First-principles data

With HSE06, we obtain for a Si dangling bond with C, C, N back bonds plus an extra S, near the interface of nitrided SiO2 and 4H-SiC(11-20) (0.7 Å on the 4H-SiC side of interface 2) (remark: one site in one model; one charge is only metastable; a lower structure may be missing; this method missed its lab check) an ε(+1/0) − E_VBM, 4H-SiC of -0.24 eV.